{"compound": "ScRu2Al", "space_group": "Fm-3m", "method": "DFT-r2SCAN", "enthalpy of formation [eV/atom]": -0.60}
{"compound": "NaAgAu2Ti2O6", "space_group": "C2/m", "system": "(100) surface plane, against: water", "method": "DFT-r2SCAN", "ionization energy (IE) calculated with a semilocal XC functional [eV]": 5.17, "depth of the conduction band minimum below the vacuum level in semilocal DFT [eV]": 3.95}
{"compound": "Cs2HfO3", "space_group": "Cmcm", "method": "DFT-r2SCAN", "net magnetization [Bohr magnetons per atom]": 0.00}
{"compound": "L12 Co3Al", "method": "DFT-r2SCAN", "enthalpy of formation [eV/atom]": -0.17}